First-principles data

We ran r²SCAN shifted to the HSE06 gap on LiZrIrPb in F$\bar{4}$3m and found that its direct contribution to the absorption coefficient at 589 nm is 0.00 per μm and its theoretical maximum power conversion efficiency of a 0.5 μm thick solar cell from direct absorption is 12.1 %.
When NaCl-type BaTe is calculated with r²SCAN+rVV10 shifted to the HSE06 gap, the direct contribution to the absorption coefficient at 589 nm is 0.00 per μm and the theoretical maximum power conversion efficiency of a 0.5 μm thick solar cell from direct absorption is 7.1 %.
We ran r²SCAN shifted to the HSE06 gap on Ba$_{2}$SrIrO$_{6}$ in Fm$\bar{3}$m and found that its direct contribution to the absorption coefficient at 589 nm is 0.35 per μm and its theoretical maximum power conversion efficiency of a 0.5 μm thick solar cell from direct absorption is 14.4 %.
We ran r²SCAN shifted to the HSE06 gap on Na$_{3}$As in Fm$\bar{3}$m and found that its direct contribution to the absorption coefficient at 589 nm is 8.1 per μm and its theoretical maximum power conversion efficiency of a 0.5 μm thick solar cell from direct absorption is 27.0 %.
We ran r²SCAN shifted to the HSE06 gap on antiperovskite Mg$_{3}$BiN and found that its direct contribution to the absorption coefficient at 589 nm is 12 per μm and its theoretical maximum power conversion efficiency of a 0.5 μm thick solar cell from direct absorption is 26.0 %.
When In4SnS4 in Pa-3 is calculated with r²SCAN+rVV10 shifted to the HSE06 gap, the direct contribution to the absorption coefficient at 589 nm is 0.00 per μm and the theoretical maximum power conversion efficiency of a 0.5 μm thick solar cell from direct absorption is 17.8 %.
We ran r²SCAN shifted to the HSE06 gap on LiGdNiGe in F$\bar{4}$3m and found that its direct contribution to the absorption coefficient at 589 nm is 62 per μm and its theoretical maximum power conversion efficiency of a 0.5 μm thick solar cell from direct absorption is 17.5 %.
We ran r²SCAN shifted to the HSE06 gap on Na$_{10}$SrSi$_{12}$ in I$\bar{4}$3m and found that its direct contribution to the absorption coefficient at 589 nm is 25 per μm and its theoretical maximum power conversion efficiency of a 0.5 μm thick solar cell from direct absorption is 27.9 %.
When Hf$_{3}$Pd$_{3}$Sb$_{4}$ in I$\bar{4}$3d is calculated with r²SCAN shifted to the HSE06 gap, the direct contribution to the absorption coefficient at 589 nm is 69 per μm and the theoretical maximum power conversion efficiency of a 0.5 μm thick solar cell from direct absorption is 22.5 %.
We ran r²SCAN shifted to the HSE06 gap on cubic antiperovskite Ca$_{3}$GeO and found that its direct contribution to the absorption coefficient at 589 nm is 26 per μm and its theoretical maximum power conversion efficiency of a 0.5 μm thick solar cell from direct absorption is 14.0 %.
When half-Heusler LuNiBi is calculated with r²SCAN shifted to the HSE06 gap, the direct contribution to the absorption coefficient at 589 nm is 41 per μm and the theoretical maximum power conversion efficiency of a 0.5 μm thick solar cell from direct absorption is 1.2 %.
When Ca$_{6}$Ge$_{2}$O in Fm$\bar{3}$m is calculated with r²SCAN shifted to the HSE06 gap, the direct contribution to the absorption coefficient at 589 nm is 38 per μm and the theoretical maximum power conversion efficiency of a 0.5 μm thick solar cell from direct absorption is 24.0 %.
When Fr$_{2}$PCl$_{7}$ in Fm$\bar{3}$m is calculated with r²SCAN+rVV10 shifted to the HSE06 gap, the direct contribution to the absorption coefficient at 589 nm is 0.00 per μm and the theoretical maximum power conversion efficiency of a 0.5 μm thick solar cell from direct absorption is 12.0 %.
We ran r²SCAN shifted to the HSE06 gap on Ba$_{2}$CuTaO$_{6}$ in Fm$\bar{3}$m and found that its direct contribution to the absorption coefficient at 589 nm is 2.6 per μm and its theoretical maximum power conversion efficiency of a 0.5 μm thick solar cell from direct absorption is 19.6 %.
We ran r²SCAN+rVV10 shifted to the HSE06 gap on Fr$_{2}$AgAsBr$_{6}$ in Fm$\bar{3}$m and found that its direct contribution to the absorption coefficient at 589 nm is 0.00 per μm and its theoretical maximum power conversion efficiency of a 0.5 μm thick solar cell from direct absorption is 4.8 %.
When LiTaOsSi in F$\bar{4}$3m is calculated with r²SCAN shifted to the HSE06 gap, the direct contribution to the absorption coefficient at 589 nm is 0.00 per μm and the theoretical maximum power conversion efficiency of a 0.5 μm thick solar cell from direct absorption is 5.7 %.